1. InScLi2O4(1 0 0) slab [I-4m2], 8.5 Å film: DFT (PBEsol) surface energy γ 0.86 J m-2
2. ordered Ge0.5Si0.5O2(0 0 1) slab [P2_1], 7.0 Å film: MACE-MPA-0 (machine-learned potential) surface energy γ 1.41 J m-2
3. Sn6Cu2Au3Co(10-10) slab [P-3m1], 3.6 Å film: PET-OMat-S (machine-learned potential) surface energy γ 0.61 J m-2
4. ordered ZnS0.5Se0.5(11-20) slab [R3m], 5.8 Å film: DFT (PBEsol) surface energy γ 0.49 J m-2
5. Cd2P3I(0 0 1) slab [C2/c], 11.1 Å film: DFT (PBEsol) surface energy γ 0.73 J m-2
6. α-Ga2O3(0001) slab [R-3c], 4.5 Å film: rSCAN (remark: doubtful: it includes the strain energy of another functional's geometry) surface energy γ 1.45 J m-2
7. TiHf2C3(0 0 1) slab [I4/mmm], 13.5 Å film: SevenNet-0 (machine-learned potential) surface energy γ 1.68 J m-2
8. Cu3Au2(0 0 1) slab [C2/m], 5.6 Å film: PW91 (remark: doubtful: it includes the strain energy of another functional's geometry) surface energy γ 1.45 J m-2 [measured: Cu0.6Au0.4 (alloy): mean surface energy 0.93 J/m² (1123 K)]